Computed values

Formula & Space group & Case & Theory & Remark & Surface energy [J/m2] \\
\hline
zinc-blende GeSi & F-43m & (211) surface & r2SCAN+rVV10 & may be polar & 1.55 \\
orthorhombic Ba2PdSr(010) surface & Pnma & - & r²SCAN & - & 0.34 \\
orthorhombic CaGa4Ni(112) surface & Cmcm & without spin polarization & r²SCAN & - & 1.02 \\
rhombohedral AuSc2Zn16(01-11) surface & R3m & - & r²SCAN & - & 1.19 \\
tetragonal B3Ir5Sc2(110) surface & P4/mbm & - & r²SCAN & - & 1.71 \\
Zr4CuP & P4/mcc & (221) surface & r²SCAN & - & 1.93 \\
rhombohedral BrCl4Na5(10-17) surface & R-3m & - & r²SCAN & - & 0.25 \\
monoclinic NbSe3(201) surface & P21/m & - & r2SCAN+rVV10 & - & 0.19 \\
trigonal Cs3I9P2(01-12) surface & P-3m1 & - & r2SCAN+rVV10 & - & 0.22 \\
tetragonal PdPt4(231) surface & I4/m & - & r²SCAN & - & 1.83 \\
tetragonal GeHf3(111) surface & P42/n & - & r²SCAN & - & 2.02 \\
Ta2FeAl3 & P63/mmc & (20-21) surface & r²SCAN & - & 2.21 \\